Calculated properties

Cs$_3$RbNa$_2$BiAs (space group P3m1) by DFT (PBEsol) → volume 41.5 Å3/atom
Ba$_2$RhPdSn$_4$ (space group Amm2), +3% biaxial strain parallel to (100) by PBEsol+SOC (remark: doubtful: the k-mesh, or the interpolation on it, may be too coarse) → D(E) averaged from about 0.2 eV below to about 0.2 eV above E$_F$ 0.483 states/eV per atom